{"compound": "low-density amorphous InGaZnO4 (5.53 g/cm³)", "system": "O atom (neighbours Ga at 1.91 Å (which has 4 O), Zn at 1.98 Å (4 O), Zn at 2.06 Å (4 O), In at 2.27 Å (5 O); 2.33 Å from the defect) at an O vacancy (charge +2; the missing O was bonded to 1 Ga and 2 Zn; nearest metals Zn at 2.2 Å, Ga at 2.3 Å, Zn at 2.5 Å, Zn at 3.1 Å and Ga at 3.7 Å)", "method": "LAK ΔSCF on r2SCAN geometries", "remark": "not checked against measurements; a learned potential made the glass; without the cell's charged background, about 0.2 eV higher per unit of positive charge", "core-level O 1s binding-energy shift (relative to its element's mean in the defect-free film) [eV]": 0.98}